Calculated properties

crystal	space group	method	bulk modulus [GPa]
PdPt3Ti4	No. 42	EAM (force field)	158
Co6NiAgCu4	Cm	MACE-MPA-0 (machine-learned potential)	151